Ta7V7MoPoO40 in Cm, #8, compare: mixture | BEEF-vdW | formation energy calculated with the BEEF-vdW functional: -2.481 eV atom⁻¹ | formation energy uncertainty from the BEEF-vdW ensemble: 0.237 eV atom⁻¹ | spread of ΔE = E − E(competing-phase mixture): 3 meV/atom | proportion of ensemble members predicting it to be more stable than the competing-phase mixture: 0.00 %
Ca7Mn16BeAs16 in Pm, #6, compare: mixture | BEEF-vdW | formation energy calculated with the BEEF-vdW functional: -0.561 eV atom⁻¹ | formation energy uncertainty from the BEEF-vdW ensemble: 0.193 eV atom⁻¹ | spread of ΔE = E − E(competing-phase mixture): 11 meV/atom | proportion of ensemble members predicting it to be more stable than the competing-phase mixture: 0.00 %
BiW2O7 in P2/c, #13, compare: mixture | BEEF-vdW | formation energy calculated with the BEEF-vdW functional: -1.903 eV atom⁻¹ | formation energy uncertainty from the BEEF-vdW ensemble: 0.255 eV atom⁻¹ | spread of ΔE = E − E(competing-phase mixture): 26 meV/atom | proportion of ensemble members predicting it to be more stable than the competing-phase mixture: 3 %
YScAl in I4/mmm, #139, compare: mixture | BEEF-vdW | formation energy calculated with the BEEF-vdW functional: -0.288 eV atom⁻¹ | formation energy uncertainty from the BEEF-vdW ensemble: 0.074 eV atom⁻¹ | spread of ΔE = E − E(competing-phase mixture): 38 meV/atom | proportion of ensemble members predicting it to be more stable than the competing-phase mixture: 10 %